Simulation summary

HISS predicts that the (110) facet of MoCu₄ [I4/mmm] (film 7.2 angstroms in thickness) (remark: doubtful: it includes the strain energy of another functional's geometry) has a surface energy γ of 1.87 J/m^2. r²SCAN gives the (101) surface of MgLa2Co2 [P4/mbm] (8.7 Å film) a surface energy γ of 0.57 J/m^2. PET-OMAD-S (machine-learned potential) gives the (100) facet of Sc₄AsS₃ [I4/mmm] (film 10.4 angstroms in thickness) a surface energy γ of 0.63 J/m^2. GGA-PBEsol gives the (100) surface of HfNb2Ga2 [P4/mbm] (17.5 Å film) a surface energy γ of 2.71 J/m^2.